DFT results

formula; method; n-type SBH [eV]
silver(111) bonded to lithium oxide (111); r2SCAN+rVV10 with HSE06 band edges; 4.94